Formula & Symmetry & System & Functional & Remark & Result \\
\hline
monoclinic HfO2 & P21/c & Ba on Hf's site next to Ti on Hf's site, charge -3, spin 1/2, about C1 symmetry, nucleus: Ti with 6 O at 1.83 to 2.24 Å, part of the defect and with the most spin & PBEsol on HSE06 geometries & not checked against measurements; the sign means little, as η is near 1 & C$_Q$(⁴⁷Ti) 16.2 MHz \\
GaAs & F-43m & ordered alloy with Bi on 1 of 8 As sites, neutral Ga8As7Bi cell of symmetry F-43m & r²SCAN & good to about 1 Å³ & misfit volume per Bi solute atom with respect to the pure host 16.9 Å³ \\
titanium diboride & P6/mmm & Sc diffusion via vacancies, Ti-site substitutional–vacancy pair, vacancy also on the Ti site & PBEsol on r2SCAN geometries & not checked against measurements; may not be converged with the cell's size & vacancy–solute binding energy, positive for attraction -0.13 eV \\
a single Ni adatom at a B step (with a triangular microfacet) of Rh(111) & - & - & RPBE & the same calculation in r2SCAN+rVV10 missed its lab check on metal adatoms & adsorption energy at the step foot, relative to the free atom (negative = bound) -3.816 eV \\
(101)-oriented alpha-cristobalite SiO$_2$ with 4.9 Q3 Si-OH surface sites per nm² & - & band of the Hf-N stretch of N bonded to two C, Hf and Zn (mixed with the skeletal bend at N bonded to two C, Hf and Zn; skeletal bend at Zn bonded to N and three O; one mode per cell) at the reacting site after the step Zn-O-H* + Hf(NMe2)4 → Zn-O-Hf(NMe2)3* + HNMe2 (earlier: ZnMe2 binds at O-H and loses Me as CH4, then H2O replaces the grafted group's Me with OH, releasing CH4), A$_{cell}$ = 1.6 nm² & rev-vdW-DF2 & the product may have lower forms & average bond length for the stretching mode 2.186 Å \\
amorphous multicomponent oxide with In, Ga and Zn cations in a mole ratio of 2:3:1 & - & O atom (of a hydroxyl; neighbours Ga at 1.88 Å (which has 5 O), In at 2.21 Å (6 O); H at 0.971 Å; 0.97 Å from the defect) at interstitial H (charge +1; as a hydroxyl; nearest metals Ga at 2.4 Å, In at 2.4 Å, Zn at 2.5 Å, Ga at 2.6 Å and Ga at 2.9 Å), 1 eV smearing, energy calibration from the experimental ZnO peak position & LAK with a full core hole on r2SCAN geometries & not checked against measurements; a learned potential made the glass & maximum cross-section σ$_{max}$ of the 1st of 3 O K-edge absorption peaks 1.40 Mb; O K-edge absorption cross section at the 2nd of 3 peaks 0.92 Mb; σ$_{abs}$ at the 3rd of 3 O K-edge peaks 0.56 Mb \\
NH$_2$NH adsorbed on the (0001) surface of Ru precovered with 3.1 Me-amd per nm² & - & 1.59 nm² cell, Me-amd: N,N'-dimethylacetamidinate & optB88-vdW//rev-vdW-DF2 & the same calculation in rev-vdW-DF2 missed its lab check on clean surfaces; the clean surface's cell may differ in width & adsorption energy relative to that on the clean surface (positive = destabilized) 0.85 eV \\
SiC & P63mc & wurtzite structure, in tension along [2-1-10], other stresses relaxed & RPBE & - & σ$_{true}$ at 15% tensile strain 45.9 GPa; σ$_{true}$ at 17.5% tensile strain 49.5 GPa; σ$_{true}$ at 20% tensile strain 52.2 GPa; σ$_{true}$ at 22.5% tensile strain 54.0 GPa; σ$_{true}$ at 25% tensile strain 55.2 GPa; σ$_{true}$ at 27.5% tensile strain 55.4 GPa \\